Calculated properties

Within PBEsol on HSE06 geometries, Ag replacing Zn next to N replacing O in ZnO (charge 0, spin 1, about C1 symmetry, nucleus: Zn with 3 O at 1.95 Å and 1 N at 2.08 Å, 2.08 Å from the atom with the most spin) (remark: the ground state is unsure; the isotropic part lacks core polarization) is found to have a ⁶⁷Zn isotropic hyperfine interaction A_iso of -2.44 MHz and a ⁶⁷Zn dipolar hyperfine coupling T (A∥ = a_iso + 2T) of 3.76 MHz.
Within r²SCAN on HSE06 geometries, Zn on Al's site next to interstitial H in α-Al2O3 (R-3c) (charge -1, spin 1/2, about C3 symmetry, nucleus: Zn with 1 H at 1.77 Å and 6 O at 1.99 to 2.15 Å, part of the defect, 1.77 Å from the atom with the most spin) (remark: this charge is never the stable one; the isotropic part lacks core polarization) is found to have a ⁶⁷Zn isotropic hyperfine interaction A_iso of -15.1 MHz and a ⁶⁷Zn dipolar hyperfine coupling T (A∥ = a_iso + 2T) of 6.62 MHz.